## zinc-blende gallium arsenide in F-43m, Sn incorporated on the As sublattice, charge 0, spin 1/2, about C1 symmetry, nucleus: As with 4 Ga at 2.45 to 2.48 Å, 3.98 Å from the atom with the most spin
DD-PBE0 on HSE06 geometries results
remark: probably depends on the cell's size; sensitive to the k-mesh; rough, as it's sensitive to the k-mesh; the sign means little, as η is near 1
quadrupole coupling constant e²qQ/h of ⁷⁵As: -6.21 MHz